First-principles data

| crystal | symmetry | system | method | remark | result |
|---|---|---|---|---|---|
| amorphous In-Ga mixed oxide with a molar In-to-Ga ratio of 2:1 | - | In atom (bonded to 7 O; 3.64 Å from the defect) at an O vacancy with one H 2.8 Å away (charge -1; as H on metal; the missing O was bonded to 2 In and 2 Ga; the metals nearest to the vacant site are In at 1.8 Å, Ga at 1.9 Å, In at 2.2 Å, Ga at 2.5 Å and Ga at 3.6 Å) | LAK on r2SCAN geometries | such values missed their lab check, which had only other elements; a learned potential made the glass; metals trap two of the electrons, and in HSE06 such forms are almost never as stable as charge +1; includes a lasting rearrangement of the glass | ¹¹⁵In NQCC (C_Q) -231 MHz |
| single niobium adatom at the B-type step edge, with its triangular microfacet, on ruthenium (0001) | - | - | transition-state theory on r2SCAN+rVV10 with PBEsol's prefactor | this method missed its lab check on barriers; the slab's magnetism may be an artefact | ledge-diffusion hop rate per path along the step bottom at 25 °C 840 s⁻¹; ledge-diffusion hop rate per path along the step bottom at 100 °C 65000 s⁻¹; ledge-diffusion hop rate per path along the step bottom at 250 °C 9.3e+06 s⁻¹; ledge-diffusion hop rate per path along the step bottom at 400 °C 1.5e+08 s⁻¹ |
| cubic Al2 Au1 | Fm-3m, cubic | vacancy-mediated migration of lanthanum, on Al's site, paired with a vacancy of Al | DFT (r2SCAN) | - | Bader charge of La in the lowest-energy configuration 1.58 e; m_La, lowest-energy state 0 μB; defect-induced volume change upon relaxation, lowest-energy state 13.0 Å³; shortest La-Au distance in the lowest-energy state 2.78 Å; shortest La-Al distance in the lowest-energy state 3.44 Å |
| the sublimation Al2(CH2SiMe3)4(OiPr)2(s) → Al2(CH2SiMe3)4(OiPr)2(g) (CH2SiMe3 has SMILES C[Si](C)(C)[CH2-]) | - | molecular crystal, space group P-1, 2 formula units per primitive cell, hypothetical packing copied from the In analogue | r2SCAN+rVV10//rev-vdW-DF2 | the same calculation in rev-vdW-DF2 missed its lab check on differences between like compounds | static sublimation energy without vibrational contributions 155.6 kJ/mol; heat of sublimation at 298 K (approximated as static energy − 2RT) 150.7 kJ/mol |
| bare a-InGaZnO4 | - | reaction WF6 → WF5* + F* (dissociative adsorption), 1.16 nm² cell | r2SCAN+rVV10 | one patch of a glass that a learned potential made; other bonds change too | TS bond length of the new W-O bond 1.78 Å; TS bond length of the new F-Zn bond 2.03 Å; TS bond length of the scissile W-F bond 2.90 Å |
| Pd2Si | P-62m | K on Si's site, the lowest of the inequivalent sites, rich limits set by the pure elements or spontaneous vacancies, ignoring other compounds | PBEsol on r2SCAN geometries | not checked against measurements | solution energy of K under Pd-rich conditions, relative to bulk K 1.89 eV; solution energy of K under Si-rich conditions, relative to bulk K 4.18 eV |
| (100) 180° domain wall in orthorhombic Pca21 ZrO2 | - | with the tetragonal pattern kept and the polar layers shifted by half a cell, at -2% biaxial strain across the polar axis | HSE06 on r2SCAN+rVV10 geometries | not checked against measurements; the cell's two walls may interact; no true barrier, as the top lies below an end in this method | barrier for rigid one-step wall motion, O staying in its cation tetrahedron -4.4 mJ/m² |
| amorphous In-Zn oxide (In:Zn = 2:1) | - | O atom (bonded to 4 In; 3.25 Å from the defect) at interstitial H (charge -1; as H on metal; nearest metals In at 1.8 Å, In at 2.0 Å, Zn at 2.9 Å, Zn at 3.1 Å and In at 3.4 Å) | DFT (r2SCAN) | not checked against measurements; a learned potential made the glass; usually not the lowest form at this charge; without the cell's charged background, about 0.2 eV higher per unit of positive charge; with the core hole its sign may differ | O 1s binding energy shift without final-state effects, relative to the O average in the defect-free film 0.05 eV; initial-state oxygen 1s core-electron binding energy minus that of the same atom without the defect -0.21 eV |
| gas-phase dissociative ionization e⁻ + TiCpBr2 → TiBr2 + Cp⁺ + 2 e⁻ | - | - | CCSD(T)//ωB97X-D3(BJ) | not checked against measurements; some of this molecule's thresholds have a large triples correction | thermochemical threshold at 0 K 12.67 eV |
| In2O3 with an amorphous structure | - | O atom (bonded to 4 In; 2.93 Å from the defect) at interstitial H (charge -1; as a hydroxyl; nearest metals In at 2.3 Å, In at 2.6 Å, In at 2.7 Å, In at 2.9 Å and In at 3.0 Å) | HSE06 on r2SCAN geometries | such values missed their lab check; a learned potential made the glass; metals trap two of the electrons, and in HSE06 such forms are almost never as stable as charge +1; includes a lasting rearrangement of the glass | oxygen-17 quadrupolar coupling C_Q 4.85 MHz |
| adsorbed TaCl5 on bare Al(111) | - | coverage 0.91 per nm², intact | rev-vdW-DF2 | - | shortest Ta_ads–Al_surf bond distance 2.76 Å |
| adsorbate-free Ta(110) | - | reaction WCl4* → WCl3* + Cl* (further dissociation; following WCl5 → WCl4* + Cl*; the grafted W is bonded to four Ta of the surface), 1.23 nm² cell | r2SCAN+rVV10 | not checked against measurements; other bonds change too; the starting surface has a lower form | reaction energy (ΔE_rxn) -1.66 eV |
| zinc-blende GaAs | F-43m, cubic | iridium substituting for gallium (IrGa), charge +1, spin 1/2, about C3v symmetry, nucleus: Ir with 4 As at 2.38 to 2.40 Å, part of the defect and with the most spin | PBEsol on HSE06 geometries | sensitive to the k-mesh | net spin within the atom's Voronoi cell 0.347 electrons |
| α-quartz SiO2 | - | tin–phosphorus defect pair (SnSi–PSi), net spin 1 μB at charge 0 and 0 μB at charge -1, in a metastable form at charge -1 | r2SCAN + one-dimensional multiphonon theory with HSE06 coupling | such values missed their lab check badly, and real capture can be far faster | direct MPE electron capture cross section at 300 K (initial charge 0) 4.2e-15 cm² |
| cubic Y2O3 | Ia-3, cubic | hafnium–hafnium defect pair (HfY–HfY), charge -1, spin 1/2, on the Y site with 6 O at a mean 2.28 Å and the Y site with 6 O at a mean 2.28 Å, about C1 symmetry, nucleus: Y with 6 O at 2.28 to 2.36 Å, 3.84 Å from the atom with the most spin | r2SCAN on HSE06 geometries | - | net spin within the atom's Voronoi cell 0.133 electrons |
| 4H-SiC | P63mc | B on Si's site next to Cl on C's site, 4H polytype, charge -1, spin 1/2, on the hexagonal site of C and the quasi-cubic site of Si, about C1 symmetry, nucleus: C with 4 Si at 1.88 to 1.89 Å, 4.42 Å from the atom with the most spin | r2SCAN on HSE06 geometries | - | net spin within the atom's Voronoi cell 0.016 electrons |